{"formula": "cubic pyrochlore calcium pyroniobate", "xc": "r²SCAN", "bulk modulus [GPa]": 155}
{"formula": "MgZnGe", "sg": "Pnma", "xc": "r²SCAN", "elastic constant (C11) [GPa]": 129, "elastic constant (C12) [GPa]": 27.8, "elastic constant (C13) [GPa]": 44.4, "elastic constant (C22) [GPa]": 140, "elastic constant (C23) [GPa]": 52.0, "elastic constant (C33) [GPa]": 130}
{"formula": "Ta5Mn4Rh", "sg": "P4/mmm", "xc": "r²SCAN", "calculated band gap with spin-orbit coupling [eV]": 0.00}
{"formula": "Y3FeGa3Ge2", "sg": "P-62m", "xc": "r²SCAN with spin–orbit coupling", "magnetic anisotropy constant [MJ/m³]": 0.099, "magnetic anisotropy energy [meV per magnetic atom]": 0.11}
{"formula": "K2LaReO6", "sg": "Fm-3m", "xc": "r²SCAN shifted to the HSE06 gap", "refractive index at long wavelengths": 2.12, "electronic permittivity": 4.51, "refractive index at 589 nm": 2.23, "Abbe number": 13, "onset of direct absorption at 1 per μm [eV]": 3.61, "calculated onset above band gap [eV]": 0.70}
{"formula": "VMn2Co3", "sg": "Cmmm", "xc": "r²SCAN", "mean Bader basin volume (V) [Å³]": 9.6, "mean Bader basin volume (Mn) [Å³]": 11.1, "mean Bader basin volume (Co) [Å³]": 13.2}
{"formula": "Cs2AmO4", "sg": "I4/mmm", "xc": "HSE", "calculated band gap [eV]": 1.67}
{"formula": "Y3RuCu2", "sg": "P4/mmm", "xc": "r²SCAN", "interband ε2 (0.5 eV)": 58, "interband ε2 (0.75 eV)": 30, "interband ε2 (1 eV)": 25, "interband ε2 (1.25 eV)": 20, "interband ε2 (1.5 eV)": 16, "interband ε2 (2 eV)": 15}
{"formula": "Hf2Al3C4", "sg": "P6_3/mmc", "xc": "r²SCAN", "shear modulus [GPa]": 169, "Young's modulus [GPa]": 398, "Poisson ratio": 0.18, "density [g/cm³]": 7.65, "hydrostatic bulk modulus [GPa]": 206, "universal anisotropy index": 0.04}
{"formula": "CmOCl", "sg": "P4/nmm", "xc": "r²SCAN", "sizes of spin moments (with spin-orbit coupling, Cm) [μB]": 6.19}
{"formula": "erbium bismuthide", "sg": "Fm-3m", "xc": "r²SCAN+rVV10", "mean Bader basin volume (Er) [Å³]": 17.9, "mean Bader basin volume (Bi) [Å³]": 42.2}
{"formula": "RbCdGaF6", "sg": "Imma", "xc": "r²SCAN", "mean electron effective mass [electron masses]": 0.57}
{"formula": "Pb2InNpBr8", "sg": "P2/m", "xc": "r²SCAN+U", "formation energy [eV per atom]": -1.28}
{"formula": "AuCu3-type ScGa3", "xc": "r²SCAN", "elastic constant (C11) [GPa]": 147, "elastic constant (C12) [GPa]": 51.4, "elastic constant (C44) [GPa]": 35.6}
{"formula": "CaZr2Zn6", "sg": "P6/mmm", "xc": "r²SCAN", "volume [Å³ per atom]": 17.9}
{"formula": "Ba3Ca2Mg7", "sg": "R-3m", "xc": "r²SCAN", "interband ε2 (0.5 eV)": 97, "interband ε2 (0.75 eV)": 53, "interband ε2 (1 eV)": 32, "interband ε2 (1.25 eV)": 18, "interband ε2 (1.5 eV)": 12, "interband ε2 (2 eV)": 9.1}